DFT results

compound  symmetry  case  method  remark  formation energy [eV]
hexagonal zirconium titanium tungsten silicide Zr3TiWSi3  P-6c2  neutral Si self-interstitial, relative to the pure elements, supercell of 32 atoms  DFT-PBEsol  -  0.14
monoclinic scandium aluminum oxide Sc3AlO6  C2/m  neutral O-site vacancy (3-fold site), relative to the pure elements, supercell of 40 atoms  MACE-MPA-0 (machine-learned potential)  -  4.47
monoclinic ordered In0.375Al0.625P0.125As0.875  Pm  neutral As antisite on the In site (site 2 of 3), relative to the pure elements, supercell of 32 atoms  DFT-PBEsol  -  1.57
monoclinic ScZr2Au6 intermetallic  C2/m  neutral Sc antisite on the Zr site, relative to the pure elements, supercell of 27 atoms  DFT-r2SCAN  -  -0.54
monoclinic indium manganese zirconium sulfide In2MnZr2S6  C2/m  neutral interstitial Cu, relative to the pure elements, supercell of 33 atoms  PET-OMat-S (machine-learned potential)  not the ground state  0.67
tetragonal ordered CdS0.5Se0.5  I-42d  neutral Se antisite on the S site, relative to the pure elements, supercell of 40 atoms  r2SCAN+D4  -  0.24
triclinic Y4PtGa3 intermetallic  P1  neutral Ga-site vacancy (site 1 of 3), relative to the pure elements, supercell of 32 atoms  SevenNet-l3i5 (machine-learned potential)  -  1.80
Ta4C2SiGe  P-6m2  neutral C vacancy, 32-atom cell, from the pure elements  DFT-r2SCAN  -  2.34
trigonal PtSSe3Ta  P3m1  neutral interstitial H, relative to the pure elements, supercell of 24 atoms  r2SCAN+D3(BJ)  -  0.27
hexagonal CSeTiZr  P6_3mc  neutral C-site vacancy, relative to the pure elements, supercell of 32 atoms  DFT-PBEsol  -  2.98
ZrNbRu2  Fm-3m  neutral Zr-on-Ru antisite, 32-atom cell, from the pure elements  DFT-PBEsol  -  0.40
LaNi3GaB  P-31m  neutral La vacancy (next to 6 B, 2 La and 12 Ni), 36-atom cell, from the pure elements  DFT-HSE06  doubtful: it includes the strain energy of another functional's geometry  0.60